First-principles data

r²SCAN predicts that AlAg2Ni3 (space group C2/m) has an average DOS within approximately ±0.2 eV of the Fermi level of 0.464 states/eV per atom.
HSE predicts that ordered Co2VSi1.5Ge0.5 (space group Amm2) has a computed E_gap of 0.0 eV.
HSE gives Cs2NaCoC6N6 (space group Fm-3m) (+1.2% biaxial strain in the (001) plane) a computed direct band gap of 6.821 eV, an E(ε) − E(0) of 1.075 meV/atom and a ⟨σ_∥⟩ (tension positive) of 0.607 GPa.
MACE-MPA-0 (machine-learned potential) gives IrAgCo4Ti2 (space group P4/mmm) an atomic volume of 13 Å^3/atom.
r2SCAN0 predicts that B4BiAsSb2 (space group Amm2) has a computed direct band gap of 1.717 eV.
GGA-PBEsol gives Al6AgNiRh4 (space group C2/m) a Debye temperature from elastic constants of 392.5 K.
r2SCAN+D3(BJ) predicts that CuCdGaS3 (space group Cm) (P1 order with 57% unlike pairs) has an E_form of -0.8 eV atom⁻¹.
WC gives LuPo (space group Fm-3m) an average DOS within approximately ±0.2 eV of the Fermi level of 0.680 states/eV per atom and a mean Fermi velocity ⟨v_F⟩ of 6.848 10⁵ m/s.
r2SCAN+D3(BJ) gives HfSn4S8Se2 (space group C2/m) (-1.5% biaxial strain in the (001) plane) an E(ε) − E(0) of 3.110 meV/atom and a ⟨σ_∥⟩ (tension positive) of -1.388 GPa.
SevenNet-0 (machine-learned potential) gives ordered Ag2CdSi0.5Ge0.5S4 (space group Pm) (+2% biaxial strain parallel to (001)) an atomic volume of 24 Å^3/atom.
MS-PBEl predicts that C4H10Te (space group P1) has an electron effective mass of 0.84 m_e.
AM05 predicts that Nb3B2 (space group P4/mbm) (uniaxially strained by +3% along [110]) has an average DOS within approximately ±0.2 eV of the Fermi level of 0.274 states/eV per atom.
GGA-PBEsol predicts that WLi6O6 (space group R-3) (constrained to the Li6UO6 lattice) has a mean clamped-ion dielectric constant of 3.217, a directionally averaged long-wavelength refractive index of 1.794 and a birefringence (n_e − n_o) of -0.057.
BEEF-vdW gives Al10RhCuNi8 (space group I4/mmm) (+1.5% biaxial strain parallel to (001)) an average DOS within approximately ±0.4 eV of the Fermi level of 0.418 states/eV per atom.
OFR2 predicts that Fe7Co (space group Pmmm) has a net magnetic moment μ of 2.4 μB/atom.
HSE gives Zn2Hg2SeTe3 (space group P3m1) a computed direct band gap of 0.391 eV.
rVV10 predicts that Pb2GeI6 (space group R-3m) (remark: without LO-TO splitting) has an ω_max(Γ) of 155 1/cm.
rMS-RPBEl predicts that AsSeF (space group P21) has an electron effective mass of 0.54 m_e.
AM05 gives HfNb3C2P2 (space group P3m1) an average DOS within approximately ±0.2 eV of the Fermi level of 0.245 states/eV per atom.
HSE gives IrFeCaGe2 (space group C2) a net magnetic moment μ of 0.6 μB/atom.
SG4 predicts that AgZrHf (space group I4mm) has an average DOS within approximately ±0.4 eV of the Fermi level of 0.638 states/eV per atom.
r²SCAN predicts that MoMg2O4 (space group C2/c) has a highest spin magnetic moment among all atomic sites of 1.627 Bohr magnetons.
GGA-PBEsol gives TiLi2Na2S2O2 (space group C2/m) (12 GPa) a reflectance at 589 nm of 24.43 %, an index of refraction at 589 nm of 2.711, a k (589 nm) of 0.761, an index of refraction at 193 nm of 2.136 and a k (193 nm) of 1.380.
MACE-MPA-0 (machine-learned potential) predicts that CuAg3 (space group Pmmn) has an E_form of 0.1 eV atom⁻¹.
r²SCAN gives AlGa2As3 (space group I-4m2) (+1.2% biaxial strain parallel to (001)) (remark: without LO-TO splitting) an ω_max(Γ) of 374 1/cm.
r²SCAN gives Bi2Cu4InNi5 (space group Cm) an E_form of 0.1 eV atom⁻¹.
SevenNet-l3i5 (machine-learned potential) predicts that Cu2ZnPbSe3Te (space group Cm) has a softest optical mode frequency at q = 0 (negative if unstable) of 35.77 1/cm.
PET-OMat-S (machine-learned potential) predicts that CoMnN2 (space group I-42d) has an elastic modulus C11 of 286.5 GPa, an elastic modulus C12 of 222.4 GPa, an elastic modulus C13 of 222.4 GPa, an elastic modulus C33 of 291.0 GPa and an elastic modulus C44 of -6.86 GPa.
GGA-PBEsol predicts that ordered Mg0.5Cd0.25Zn0.25O (space group Pm) (uniaxially strained by +1.6% along [100]) (remark: without LO-TO splitting) has an ω_max(Γ) of 581 1/cm.
GGA-PBEsol gives SnNiTh2N2As2 (space group P-4m2) an average DOS within approximately ±0.2 eV of the Fermi level of 0.180 states/eV per atom.
PET-OMat-S (machine-learned potential) gives Ta4Rh4As3P (space group Pm) a bulk modulus K of 204 GPa.
HSEsol gives Pr2O2S (space group P-3m1) a net magnetic moment μ of 0.8 μB/atom.